According to DFT (PBEsol), HfTiO4 in Pc has a mean electron mass of 1.90 m_e. According to BLYP, PdNi in R-3m, #166 (on the lattice of CoNi) has a density of states within about 0.2 eV of the Fermi level of 1.312 states/eV per atom, a mean Fermi velocity of 3.552 10⁵ m/s, a spin polarisation near the Fermi level of -68.15 % and a largest spin moment on one atom of 0.708 μB. At the RPBE level, PtAu in P-6m2, #187 shows an energy of formation of 0.05 eV/atom. According to DFT (PBEsol), RhCu in P-6m2, #187 (on the lattice of NiCu) has a density of states within about 0.2 eV of the Fermi level of 1.217 states/eV per atom and a mean Fermi velocity of 3.100 10⁵ m/s.